When Ru(acac)2(CO)2 adsorbed on Ru(0001) precovered with 13.2 Al per nm² (1.59 nm² cell, acac: acetylacetonate) is calculated with r²SCAN+rVV10//rev-vdW-DF2 (remark: the same calculation in rev-vdW-DF2 missed its lab check on clean surfaces; the surface itself rearranges; the search may have missed a lower arrangement of the layer), the chemisorption or physisorption energy (negative if bound) is -3.06 eV and the change in adsorption energy relative to the clean surface (positive = weaker binding) is 0.63 eV.